{"compound": "CsKCl2", "space_group": "I41/amd, #141", "method": "r²SCAN+rVV10", "E_f [eV per atom]": -2.27}
{"compound": "manganic oxide (Mn2O3)", "space_group": "R-3, #148", "method": "r²SCAN+U", "E_f [eV per atom]": -2.01, "experimental value": "Mn2O3 (phase not stated): formation enthalpy = -959.8 kJ/mol (298 K)"}
{"compound": "Pt5InP", "space_group": "P4/mmm", "method": "DFT-r2SCAN", "E_f [eV per atom]": -0.51}
{"compound": "RbTl4Cl5", "space_group": "C2/m", "method": "r²SCAN+rVV10", "E_f [eV per atom]": -1.36}
{"compound": "ThIrSb", "space_group": "F-43m, #216", "method": "DFT-PBE", "E_f [eV per atom]": -0.92}
{"compound": "K3Ag3Bi2", "space_group": "R-3m, #166", "method": "DFT-r2SCAN", "E_f [eV per atom]": -0.34}
{"compound": "TlAsS2", "space_group": "P1, #1", "system": "treated as non-magnetic", "method": "r²SCAN+rVV10", "E_f [eV per atom]": -0.29}
{"compound": "ScRhAl", "space_group": "P-62m, #189", "method": "DFT-r2SCAN", "E_f [eV per atom]": -0.93}
{"compound": "BaSr(O2)2", "space_group": "P4/mmm", "method": "r²SCAN+rVV10", "E_f [eV per atom]": -2.13}
{"compound": "Sm3CuSiS7", "space_group": "P63, #173", "method": "r²SCANh", "E_f [eV per atom]": -1.86}
{"compound": "Rb2AgIrF6", "space_group": "Fm-3m, #225", "method": "DFT-r2SCAN", "E_f [eV per atom]": -2.14}
{"compound": "Cu4AsTe3", "space_group": "Pmm2, #25", "method": "DFT-r2SCAN", "E_f [eV per atom]": 0.01}
{"compound": "Ag(BF4)F", "space_group": "P4/n, #85", "method": "DFT-PBE", "E_f [eV per atom]": -2.12}
{"compound": "EuIr2BeSi", "space_group": "I4mm", "method": "DFT-PBE", "E_f [eV per atom]": -0.76}
{"compound": "CdSnSeBr2", "space_group": "Pnma", "method": "r²SCAN+rVV10", "E_f [eV per atom]": -0.79}
{"compound": "hafnium(III) nitride (HfN)", "space_group": "P63/mmc, #194", "method": "DFT-r2SCAN", "E_f [eV per atom]": -1.77, "experimental value": "HfN (cubic, Fm-3m): formation enthalpy = -1.913 eV/atom"}
{"compound": "Cs2NaWBr6", "space_group": "Fm-3m, #225", "method": "r²SCAN+U", "E_f [eV per atom]": -1.49}
{"compound": "Rb2AgRuCl6", "space_group": "C2/m", "method": "r²SCAN+rVV10", "E_f [eV per atom]": -1.41}
{"compound": "MnGaO3", "space_group": "Cc, #9", "method": "r²SCAN+U", "E_f [eV per atom]": -2.05}
{"compound": "TaIrZn", "space_group": "P63/mmc, #194", "method": "DFT-PBE", "E_f [eV per atom]": -0.34}
{"compound": "K3TiS4", "space_group": "P3, #143", "method": "r²SCAN+rVV10", "E_f [eV per atom]": -1.40}
{"compound": "lead(IV) fluoride (PbF4)", "space_group": "I41/a, #88", "method": "r²SCAN+rVV10", "E_f [eV per atom]": -2.10, "experimental value": "PbF4 (I4/mmm): formation enthalpy = -225.1 kcal/mol (single crystal, 298 K)"}
{"compound": "Ag2SiP2", "space_group": "I-42d, #122", "method": "HSEsol", "E_f [eV per atom]": -0.13}
{"compound": "KNaSr2Bi2", "space_group": "I-42d, #122", "method": "DFT-PBE", "E_f [eV per atom]": -0.66}
{"compound": "Li2RhIn", "space_group": "F-43m", "method": "DFT-r2SCAN", "E_f [eV per atom]": -0.41}
{"compound": "ScRhGa", "space_group": "Pnma, #62", "method": "DFT-r2SCAN", "E_f [eV per atom]": -0.93}
{"compound": "YbZnPb", "space_group": "P63mc, #186", "method": "DFT-r2SCAN", "E_f [eV per atom]": -0.48}
{"compound": "RbMnS2", "space_group": "C2/m", "method": "DFT-PBE", "E_f [eV per atom]": -0.76}
{"compound": "YNbN2I2", "space_group": "P21/m, #11", "method": "r²SCAN+D4", "E_f [eV per atom]": -1.40}
{"compound": "Sc7Pt3", "space_group": "P63mc, #186", "method": "DFT-r2SCAN", "E_f [eV per atom]": -0.87}
{"compound": "TiP2Se3S3", "space_group": "P-3, #147", "method": "DFT-r2SCAN", "E_f [eV per atom]": -0.60}
{"compound": "Ca2Ni3F15", "space_group": "R3, #146", "method": "r²SCAN+U", "E_f [eV per atom]": -2.40}